Calculated properties

Crystal  Case  Theory  Remark  log10 of the uptake-rate selectivity for bare Si over Si3N4 at 250 °C  log10 of the uptake-rate selectivity for bare Si over Si3N4 at 400 °C  log10 of the uptake-rate selectivity for bare Si over Si3N4 at 550 °C
bare Si(100), with buckled dimers (p(2×2)) versus amorphous Si3N4 with 4.3 NH2 and 4.3 NH per nm²  initial uptake of SnCl4 with no inhibitor, under 10 Pa of precursor  transition-state theory on rev-vdW-DF2//r²SCAN+rVV10 (no better than guessing on published processes)  this method missed its lab check on sticking probabilities; first steps on ideal surfaces, not a film's selectivity; one patch of a glass that a learned potential made; the slab has a lower form; this approach missed its lab check on selectivity; uptake on bare Si may be too high  0.1  0.4  0.9